Cd5ZnS5Se [No. 8], Li_i⁰ defect, 36-atom host supercell, chemical potentials taken from the elemental phases; MACE-MPA-0 (machine-learned potential); E_f: -0.62 eV
Tl2Cr2PbO8 [No. 166], v_O⁰ defect (site 1 of 2), 26-atom host supercell, chemical potentials taken from the elemental phases; r2SCAN+rVV10; E_f: 4.03 eV
CsAgC2 [No. 131], H_i⁰ defect, 32-atom host supercell, chemical potentials taken from the elemental phases; r2SCAN; E_f: 1.14 eV
YSc3In2N6 [Amm2], neutral N vacancy (next to 1 In and 5 Sc), 24-atom cell, from the pure elements; PBEsol; E_f: 3.23 eV
ZrTaIr6 [No. 123], Zr_Ta⁰ defect, 32-atom host supercell, chemical potentials taken from the elemental phases; r2SCAN; E_f: -0.17 eV
Cd2HgS3 [No. 156], Hg_Cd⁰ defect (site 2 of 2), 24-atom host supercell, chemical potentials taken from the elemental phases; LAK (remark: doubtful: it includes the strain energy of another functional's geometry); E_f: 1.80 eV
HfGe3O8 [P2/m], neutral Hf vacancy, 48-atom cell, from the pure elements; HSE06 (remark: doubtful: it includes the strain energy of another functional's geometry); E_f: 17.13 eV
HfTiN2 [No. 166], v_Hf⁰ defect, 28-atom host supercell, chemical potentials taken from the elemental phases; MACE-MPA-0 (machine-learned potential); E_f: 2.44 eV